Computed values

With optB88-vdW, we obtain for CuAuSn (space group I4mm, no. 107) (remark: doubtful: the k-mesh, or the interpolation on it, may be too coarse) an average DOS within approximately ±0.2 eV of the Fermi level of 0.328 states/eV per atom and an average Fermi velocity of 9.634 10⁵ m/s.
With v2-sregTM, we obtain for ScSbSe (space group P4/nmm, no. 129) (+4.5% uniaxial strain along [001]) an average DOS within approximately ±0.2 eV of the Fermi level of 0.431 states/eV per atom.
Calculations on HfNb2N (space group P4/nmm, no. 129) (+3% biaxial strain in the (001) plane, other dimensions held) with HSE (remark: doubtful: the average over energy may be far from the value at the Fermi level itself, and can even change the other way) yield an average DOS within approximately ±0.2 eV of the Fermi level of 0.597 states/eV per atom.
With GGA-PBEsol, we obtain for SrAlGaGe2 (space group I-4m2, no. 119) an average DOS within approximately ±0.2 eV of the Fermi level of 0.271 states/eV per atom, a direction-averaged Drude plasma frequency of 4.835 eV, an in-plane Drude plasma frequency of 4.706 eV, a c-axis unscreened plasma energy of 5.085 eV, a mean ρ0 × λ over crystal directions of 20.70 10⁻¹⁶ Ω m² and a product of resistivity and electron mean free path in the ab plane of 21.89 10⁻¹⁶ Ω m².
With r²SCAN, we obtain for Y3Zn2Ga (space group P-3m1, no. 164) an average DOS within approximately ±0.2 eV of the Fermi level of 0.731 states/eV per atom, a direction-averaged Drude plasma frequency of 3.622 eV, an in-plane Drude plasma frequency of 3.715 eV, a c-axis unscreened plasma energy of 3.427 eV, a mean ρ0 × λ over crystal directions of 15.78 10⁻¹⁶ Ω m² and a product of resistivity and electron mean free path in the ab plane of 15.27 10⁻¹⁶ Ω m².
With LAK, we obtain for Y2ScIn2 (space group Immm) an average DOS within approximately ±0.2 eV of the Fermi level of 0.960 states/eV per atom.
Calculations on Ir2ZnAl (space group P4/mmm, no. 123) with HSE yield an average DOS within approximately ±0.2 eV of the Fermi level of 0.177 states/eV per atom, an arithmetic mean of the Voigt and Reuss shear moduli of 128.5 GPa, an aggregate Young's modulus Y (VRH) of 327.3 GPa, a single-crystal elastic constant C11 of 404.2 GPa, a single-crystal elastic constant C12 of 162.0 GPa and a single-crystal elastic constant C13 of 165.7 GPa.
With WC, we obtain for MgAuAl4 (space group C2/m, no. 12) an average DOS within approximately ±0.2 eV of the Fermi level of 0.365 states/eV per atom.
With r²SCAN, we obtain for Zn2CdAl2 (space group I4/mmm, no. 139) (on the lattice of Zn2InAl2) an average DOS within approximately ±0.2 eV of the Fermi level of 0.390 states/eV per atom, a direction-averaged Drude plasma frequency of 8.314 eV, an in-plane Drude plasma frequency of 8.772 eV, a c-axis unscreened plasma energy of 7.311 eV, a mean ρ0 × λ over crystal directions of 8.192 10⁻¹⁶ Ω m² and a product of resistivity and electron mean free path in the ab plane of 7.761 10⁻¹⁶ Ω m².
With GGA-PBEsol, we obtain for In5Al (space group C2/m, no. 12) (on the lattice of In5Sn) an average DOS within approximately ±0.2 eV of the Fermi level of 0.460 states/eV per atom, a direction-averaged Drude plasma frequency of 10.01 eV and a mean ρ0 × λ over crystal directions of 7.496 10⁻¹⁶ Ω m².
With optB88-vdW, we obtain for Ru2NiAl3 (space group P4/mmm) an average DOS within approximately ±0.2 eV of the Fermi level of 0.575 states/eV per atom.
Calculations on ordered Ge0.25Sn0.625Si0.125 (space group Cmm2, no. 35) with MS2 yield an average DOS within approximately ±0.2 eV of the Fermi level of 0.081 states/eV per atom.